Calculated properties

1. zinc-blende indium(III) arsenide (space group F-43m), Mg_i, q = +2: DFT (PBEsol) (remark: the host's gap nearly or wholly closes in this functional) k_stretch(Mg–As) for the 4 nearest As atoms 2.6 eV/Å², k_stretch(Mg–In) for the 6 nearest In atoms 1.4 eV/Å²